Calculations on triclinic AgZn₃InO₅ (#1) with MACE-MPA-0 (machine-learned potential) yield a lowest optical phonon at the zone centre (negative if imaginary) of 42.47 cm⁻¹.

Calculations on monoclinic Cu₂MgSiO₄ (#12) with hybrid DFT (HSE06) yield a lowest optical phonon at the zone centre (negative if imaginary) of 114.2 cm⁻¹.

Calculations on tetragonal W₄Nb₃ (#139) with DFT-PBEsol yield a lowest optical phonon at the zone centre (negative if imaginary) of 68.19 cm⁻¹.

With DFT-PBEsol, we obtain for GeSi6C (R3m) (+2.4% uniaxial strain along [1-100]) a lowest optical phonon at the zone centre (negative if imaginary) of 82.45 cm⁻¹.

With PET-MAD-S 1.6 (machine-learned potential), we obtain for tetragonal MgTa₂Zr (#99) a lowest optical phonon at the zone centre (negative if imaginary) of 72.40 cm⁻¹.

With PET-MAD-S 1.6+D3(BJ) (machine-learned potential), we obtain for cubic Ba₂ZnSeO₆ (#225) (+2.4% biaxial strain in the (001) plane) a lowest optical phonon at the zone centre (negative if imaginary) of 62.98 cm⁻¹.

With DFT (r2SCAN), we obtain for BaCdCO3F2 (P63/m) (on the lattice of BaZnCO3F2) a lowest optical phonon at the zone centre (negative if imaginary) of 71.75 cm⁻¹, a mean electronic relative permittivity of 2.947, a long-wavelength refractive index (mean over directions) of 1.717 and a birefringence (extraordinary less ordinary index) of -0.106.

With DFT (r2SCAN), we obtain for tetragonal Ta₂CoRu₅ (#139) (at 1.5 GPa) a lowest optical phonon at the zone centre (negative if imaginary) of 65.90 cm⁻¹.

Calculations on orthorhombic GaO (#44) (+0.5% uniaxial strain along [010]) with DFT-PBEsol yield a lowest optical phonon at the zone centre (negative if imaginary) of 134.6 cm⁻¹, a mean electronic relative permittivity of 4.576 and a long-wavelength refractive index (mean over directions) of 2.139.

Calculations on In2Ga2AsSb3 (Pmm2) (+2% biaxial strain in the (100) plane, other dimensions held) with SevenNet-0 (machine-learned potential) yield a lowest optical phonon at the zone centre (negative if imaginary) of 39.84 cm⁻¹.

With DFT (r2SCAN), we obtain for K2Ca2BiAs (P4mm) (-0.75% biaxial strain in the (001) plane) a lowest optical phonon at the zone centre (negative if imaginary) of 46.23 cm⁻¹, a mean electronic relative permittivity of 5.705 and a long-wavelength refractive index (mean over directions) of 2.388.

With HSE12s, we obtain for tetragonal LaY₂Cu (#99) a lowest optical phonon at the zone centre (negative if imaginary) of 69.56 cm⁻¹.

With SevenNet-l3i5 (machine-learned potential), we obtain for tetragonal Ni₃Cu (#123) a lowest optical phonon at the zone centre (negative if imaginary) of 127.5 cm⁻¹.

Calculations on Pb2Cd2S3Te (Cm) (+1.6% uniaxial strain along [010]) with DFT-PBEsol (remark: doubtful: this method may have relaxed the cell to another structure than the given one) yield a lowest optical phonon at the zone centre (negative if imaginary) of 42.41 cm⁻¹.

Calculations on In2GaF5 (I4mm) with r²SCAN+rVV10 yield a lowest optical phonon at the zone centre (negative if imaginary) of 51.38 cm⁻¹.

With PET-OMat-S (machine-learned potential), we obtain for chi-WCo₃ (-3% biaxial strain in the (0001) plane) a lowest optical phonon at the zone centre (negative if imaginary) of 108.1 cm⁻¹.